Computed values

CdSO4 (space group Cmcm)
functional: HSE
ΔEf: -1.5 eV/atom
measured: CdSO4 (Pmn21): formation enthalpy = -935 kJ/mol, or -1.62 eV/atom (298 K)

Bi3AsS3 (space group P21/m)
functional: r²SCAN+D4
magnetization M: 0.0 μB per atom

ZnHfN2 (space group P3m1), temperature: 600, carriers: electrons, doping: 19
functional: r²SCAN
AMSET peak σS² along the most favourable axis divided by σS² along the least favourable axis at equal n-type doping and 600 K: 7.6
maximum figure of merit zT under electron doping at 600 K using an assumed lattice thermal conductivity: 1.00
electron DP constant: 2.4 eV
high-frequency dielectric constant ε∞ used in the AMSET calculation: 7.5
total (electronic + ionic) dielectric constant passed to AMSET: 33.9
effective energy of the polar optical phonons: 76 meV

BiPdSe(2 1 0) surface (space group P213)
functional: r²SCAN+rVV10
surface formation energy: 0.8 J m-2

Ba4AlSi3 (space group Pmm2)
functional: r²SCAN
atomic volume: 33 A^3/atom

CsCl-type RhGa(1 1 0) surface
functional: r²SCAN
surface formation energy: 1.3 J m-2

YCu3Te3 (space group R-3)
functional: r²SCAN
density ρ: 6.58 g/cm³
E_compound − E_competing phases: 45 meV/atom
cohesive energy per atom: 3.84 eV/atom
measured: YCu3Te3 (trigonal, P-3): density = 6.4 g/cm³ (pycnometric)

Y4Te2SeS4 (space group C2/m)
functional: r²SCAN+rVV10
shear modulus: 31 GPa
E-modulus: 79 GPa

RhSbSe (space group P213)
functional: HSE06, with r²SCAN's spin-orbit correction
theoretical photodiode Eg: 1.16 eV

CdCN2 (cadmium carbodiimide) (space group R-3m), temperature: 300, grain: 20, mass of: Cd, mass: 24.3
functional: Boltzmann equation in the hybrid HSE06, with Cd's mass set to 24.3
relative coherence contribution to the lattice thermal conductivity at 300 K (BTE, HSE06, mass of one element modified): 4.55 %
relative contribution of four-phonon processes to the scattering of heat-carrying modes at 300 K, from the HSE06 Boltzmann transport equation with the atomic mass of one element modified: 28.7 %
κL-weighted median phonon MFP at 300 K (HSE06 BTE, one element's atomic mass modified): 10.2 nm
κL along a at 300 K (HSE06 BTE, one element's mass changed): 6.22 W/m-K
κL along b at 300 K (BTE, HSE06, one element's mass modified): 6.22 W/m-K
c-axis lattice thermal conductivity κl at T = 300 K from Boltzmann transport with the HSE06 hybrid functional and a modified mass for one element: 10.23 W/m-K

Cu2InAlTe4 (space group I-4)
functional: HSE
magnetization M: 0.0 μB per atom

Ti2CO (space group I41/amd)
functional: r²SCAN
density ρ: 5.13 g/cm³
E_compound − E_competing phases: 26 meV/atom
density of states at the Fermi level: 0.38 per eV per atom